First-principles data

According to GGA-PBEsol, the (100) surface of YScAg4 (space group Cmmm) (7.6 Å film) has a surface energy of 1.15 J/m2.
According to vdW-DF2, a (1 0 0)-oriented surface of LaAu2In2 (space group I4/mmm) (film thickness 4.4 Å) (remark: doubtful: it includes the strain energy of another functional's geometry) has a surface energy of 0.53 J/m2.
At the r²SCAN level, a (1 0 0)-oriented surface of RhPt8Pd2 (space group C2/m) (film thickness 20.3 Å) shows a surface energy of 1.94 J/m2.
At the GGA-PBEsol level, a (0 0 1)-oriented surface of AuAsTe (space group Pnma) (film thickness 8.6 Å) shows a surface energy of 0.66 J/m2.
According to PET-OMAD-S (machine-learned potential), a (1 1 0)-oriented surface of CuZn3Ga (space group Cmcm) (film thickness 8.1 Å) has a surface energy of 1.03 J/m2.
According to vdW-DF-C09, a (0 1 0)-oriented surface of Au4CuGa (space group Cmmm) (film thickness 16.3 Å) (remark: doubtful: it includes the strain energy of another functional's geometry) has a surface energy of 1.35 J/m2.
At the MACE-MPA-0 (machine-learned potential) level, the (001) surface of IrN2 (space group P21/c) (6.9 Å film) (remark: doubtful) shows a surface energy of 0.59 J/m2.
According to r²SCAN, a (1 0 0)-oriented surface of AuSnSb2 (space group Cmmm) (film thickness 8.8 Å) has a surface energy of 0.46 J/m2.
According to GGA-PBEsol, a (0 0 1)-oriented surface of Al2V2O7 (space group C2/c) (film thickness 4.8 Å) has a surface energy of 1.42 J/m2.
At the PET-OMAD-S (machine-learned potential) level, a (1 0 0)-oriented surface of YGeS (space group P4/nmm) (film thickness 11.2 Å) shows a surface energy of 1.28 J/m2.
According to SevenNet-0 (machine-learned potential), a (1 0 0)-oriented surface of SrRh2SiAs (space group I4mm) (film thickness 4.1 Å) has a surface energy of 1.02 J/m2.
At the HSE level, the (100) surface of Ag2ZnIn (space group I4/mmm) (8.3 Å film) (remark: doubtful: it includes the strain energy of another functional's geometry) shows a surface energy of 0.76 J/m2.
At the GGA-PBEsol level, a (10-10)-oriented surface of YbZnPb (space group P63mc) (film thickness 4.1 Å) shows a surface energy of 0.99 J/m2.
At the GGA-PBEsol level, a (11-20)-oriented surface of Sc3Zn2Ga (space group P-3m1) (film thickness 9.3 Å) shows a surface energy of 1.47 J/m2.
At the BLYP level, a (10-10)-oriented surface of LaScPd2Ga2 (space group P-3m1) (film thickness 7.7 Å) (remark: doubtful: it includes the strain energy of another functional's geometry) shows a surface energy of 0.85 J/m2.
According to r2SCAN+rVV10, a (1 1 1)-oriented surface of La2NiGa6 (space group Fm-3m) (film thickness 20.4 Å) has a surface energy of 1.38 J/m2.
At the AM05 level, the (10-10) surface of AgAlO2 (space group P63/mmc) (5.0 Å film) (remark: doubtful: it includes the strain energy of another functional's geometry) shows a surface energy of 1.04 J/m2.
According to EAM (force field), a (0001)-oriented surface of gold (Au) (space group R-3m) (film thickness 4.8 Å) has a surface energy of 0.75 J/m2. As measured, Au (Fm-3m) has a mean surface energy of 1.4 J/m² (solid-vapor).
According to GGA-PBEsol, a (0 1 0)-oriented surface of RbNa5As2 (space group Immm) (film thickness 4.5 Å) has a surface energy of 0.28 J/m2.
At the rev-vdW-DF2 level, a (0 1 0)-oriented surface of Pd6AuSb2 (space group C2/m) (film thickness 6.2 Å) (remark: doubtful: it includes the strain energy of another functional's geometry) shows a surface energy of 1.22 J/m2.
According to r²SCAN, a (0 0 1)-oriented surface of La2Au4Ag3 (space group Fmmm) (film thickness 21.7 Å) has a surface energy of 0.86 J/m2.
According to PET-MAD-S 1.6 (machine-learned potential), a (1 0 0)-oriented surface of AuCu3 (space group I4/mmm) (film thickness 3.7 Å) has a surface energy of 1.56 J/m2.
According to r²SCAN, a (1 0 0)-oriented surface of In2Ga3Sb5 (space group I-4m2) (film thickness 6.7 Å) has a surface energy of 0.53 J/m2.
At the HSE level, a (11-20)-oriented surface of SnGe3Se3Te (space group R3m) (film thickness 6.1 Å) shows a surface energy of 0.30 J/m2.